Calculated properties

compound, space group, system, functional, thermopower at 600 K for 10¹⁹ cm⁻³ hole doping within the constant scattering time approximation [μV/K], hole inertial (conductivity) effective mass at 600 K for p = 10¹⁹ cm⁻³ [m_0], "Nv*K* (p-type, 10¹⁹ cm⁻³, 600 K)", p-type power factor maximised over carrier concentration at 600 K for a 10 fs scattering time [μW/(cm K²)], best-axis power factor S²σ at optimal hole doping at 600 K for a relaxation time of 10 fs [μW/(cm K²)], p-type power factor anisotropy at 600 K (best-axis peak over worst-axis value at the same doping)
digallium pentatelluride, No. 87, "temperature: 600, bands: hse06, doping: 19", "Boltzmann transport at a constant relaxation time (r2SCAN's bands fitted to HSE06's, with spin-orbit coupling)", 486, 0.53, 8.5, 58.4, 79.0, 4.6
HfCuCsTe3, No. 11, "temperature: 600, bands: hse06, doping: 19", "Boltzmann transport at a constant relaxation time (r2SCAN's bands fitted to HSE06's, with spin-orbit coupling)", 323, 0.47, 1.6, 11.3, 19.9, 220.3
Na2InGaGe4, Cc, "temperature: 600, bands: hse06, doping: 19", "Boltzmann transport at a constant relaxation time (r2SCAN's bands fitted to HSE06's, with spin-orbit coupling)", 417, 0.49, 4.3, 37.2, 53.1, 4.8
HfCuTlSe3, No. 63, "temperature: 600, bands: hse06, doping: 19", "Boltzmann transport at a constant relaxation time (r2SCAN's bands fitted to HSE06's, without spin-orbit coupling)", 379, 0.57, 2.2, 16.4, 31.5, 12.5
GaZn2HgCu3SiTe8, No. 81, "temperature: 600, bands: hse06, doping: 19", "Boltzmann transport at a constant relaxation time (r2SCAN's bands fitted to HSE06's, with spin-orbit coupling)", 347, 0.51, 1.8, 14.8, 15.4, 1.2
ordered Mg0.375Cd0.625Se2, No. 148, "temperature: 600, bands: hse06, doping: 19", "Boltzmann transport at a constant relaxation time (r2SCAN's bands fitted to HSE06's, with spin-orbit coupling)", 455, 0.62, 4.7, 38.3, 38.5, 1.0
diantimony tritelluride, No. 62, "temperature: 600, bands: hse06, doping: 19", "Boltzmann transport at a constant relaxation time (r2SCAN's bands fitted to HSE06's, with spin-orbit coupling)", 290, 0.35, 1.6, 13.2, 17.2, 1.5
strontium nickelate, No. 155, "temperature: 600, bands: hse06, doping: 19", "Boltzmann transport at a constant relaxation time (r2SCAN's bands fitted to HSE06's, with spin-orbit coupling)", 656, 4.94, 2.1, 38.0, 48.2, 2.7